First-principles data

hexagonal Ti [P6/mmm], (10-10)-oriented surface, 5.1 Å thick layer / RPBE / electron work function 3.71 eV [lab value: Ti (P63/mmc): work function = 4.1 eV (polycrystal, preferred literature value)]
tetragonal Pt2FeMo [P4/mmm], (110)-oriented surface, 3.8 Å thick layer / DFT (PBE) (remark: doubtful: it includes the strain energy of another functional's geometry) / E_surf 2.43 J/m2
tetragonal SnNi2LaSi [I4mm] / DFT (r2SCAN) / mean atomic volume 18.5 Å³/atom
orthorhombic ordered In0.5Ga0.5P [Pmn2_1], (100)-oriented surface, 8.1 Å thick layer / DFT (LDA) (remark: doubtful: it includes the strain energy of another functional's geometry) / E_surf 0.76 J/m2
orthorhombic Al5GaP6 [C222], neutral native P interstitial (P_i), calculated in a cell of 24 atoms / r2SCAN+D3(BJ) (remark: doubtful) / M_tot per cell 0.957 μ_B
trigonal PtRb2C2 [P-3m1], (11-20)-oriented surface, 11.0 Å thick layer / HSE06@PBE / computed lowest direct band-gap energy E_dir 1.624 eV
orthorhombic VMoTe4 [Pmma], sheet, 2-layer stack / rev-vdW-DF2 / electronic density of states near the Fermi level (within about 0.2 eV) 0.665 states/eV per atom
CrB-type NiB, (100)-oriented surface, 7.2 Å thick layer / DFT (PBEsol) / E_surf 2.67 J/m2
orthorhombic Mo2WSi6 [C222], P substituting for Si (PSi) (next to 4 Mo, 5 Si and 1 W), substitution level 1/24 / DFT (PBE) (remark: doubtful: it includes the strain energy of another functional's geometry) / energy of substitution 1.05 eV
3R-NbS2, sheet, number of layers: 1 / r2SCAN+rVV10 / electronic density of states near the Fermi level (within about 0.2 eV) 0.926 states/eV per atom
rock-salt TaC [Fm-3m], (110) surface, 11.1 Å film / DFT (PBE) / electron work function 4.09 eV [lab value: TaC (Fm-3m): work function = 3.8 eV]
cubic Na2O [Fm-3m], (111)-oriented surface, 19.2 Å thick layer / DFT (PBE) / E_surf 0.38 J/m2